DFT results

DFT (r2SCAN) gives Sn₅Au₆ [C2/c, no. 15] a formation enthalpy of -0.05 eV per atom. DFT-LDA predicts that Ru₃Ba₂O₈ [C2/m, no. 12] (remark: doubtful: it includes the strain energy of another functional's geometry) has a formation enthalpy of -1.99 eV per atom.